Calculated properties

## clean tungsten (110) surface, reaction C6H9* + H2 → BuCCH + H* at a full inhibitor layer of 1-hexyne (bound by BuCCH → C6H9* + ½ H2; 5.4 per nm²), slab cell with a surface area of 1.48 nm²
r2SCAN+rVV10 results
remark: this method missed its lab check on layers' densities and losses
reaction energy (from the separated reactants to the adsorbed products): -1.44 eV
reaction energy (from the separated reactants to the separated products): 2.81 eV
reaction energy (from the separated reactants to the separated products, with the surface annealed): 2.60 eV
desorption energy of the gaseous product: 4.25 eV

## bare TiN(100), reaction MoO2(acac)2 → C10H13MoO6* + H* (by C-H scission, on the surface's metal atoms; MoO2(acac)2 = bis(acetylacetonato)dioxomolybdenum), 1.78 nm² cell
optB88-vdW//r2SCAN+rVV10 results
remark: not checked against measurements
reaction energy (from the separated reactants to the adsorbed products): -4.70 eV